Computed values

Compound	Space group	System	Method	Remark	Result
HfTaN2	P-6m2	-	LDA	-	lattice constant a 2.996 Å; lattice constant c 5.477 Å; density 15.11 g/cm³; mean distance to the nearest neighbour 2.192 Å; shortest distance between two atoms 2.177 Å
Al2PAs	P3m1	neutral H interstitial, 48-atom cell	HSE06	doubtful	net spin moment of the cell 0.500 μB; largest spin moment on one atom 0.021 μB
Zr2SiGe	P21/m	(010) surface, 5.8 Å film	PBE	-	mean distance to the nearest neighbour 2.598 Å; distance between the film's outermost nuclei 4.228 Å; shortest distance between two atoms 2.423 Å
AlVC2	P63mc	(10-10) surface, 5.7 Å film	LDA	-	theoretical band gap 0.4 eV